First-principles data

CrPd2O6 (C2/m, No. 12) by rVV10 → magnetic moment per atom 0.22 μB per atom
YMn2GeSi (I4mm, No. 107), (1 0 0) slab, 7.7 Å thin film by DFT (LDA) → magnetic moment per atom 0.75 μB per atom
westerveldite (iron arsenide), (0 0 1) slab, 5.9 Å thin film by HSEsol (remark: not the ground state) → magnetic moment per atom 1.37 μB per atom
LaCoAs2 (P4/nmm) by HSEsol → magnetic moment per atom 0.19 μB per atom
MnW3Fe2B4 (Amm2, No. 38) by DFT-PBEsol → magnetic moment per atom 0.48 μB per atom
YMoO4 (I41/amd) by HISS → magnetic moment per atom 0.17 μB per atom
vanadium diselenide (R3m, No. 160) by HSE06+D3 → magnetic moment per atom 0.33 μB per atom
FePd2Zn (P4/mmm, No. 123), (1 1 0) slab, 7.8 Å thin film by DFT-HSE06 → magnetic moment per atom 0.92 μB per atom